Computed values

Formula, Space group, System, Method, Surface energy [J/m²]
Ga4Ag2PdBa, "R-3m, rhombohedral", "(10-10) slab, 5.1 Å thick", GGA-PBEsol, 0.80